Simulation summary

At the r2SCAN level, the (001) surface of tetragonal VPd (space group P4/nmm) (17.8 Å thick) shows a surface energy γ of 1.78 J/m².